DFT results

At the SevenNet-l3i5 (machine-learned potential) level, tetragonal rubidium indium iodide RbIn<sub>4</sub>I<sub>5</sub> in I4/m shows a heat of formation of -0.79 eV per atom.
At the GAM level, monoclinic GaB<sub>3</sub>P<sub>4</sub> in Cm shows a heat of formation of -0.06 eV per atom.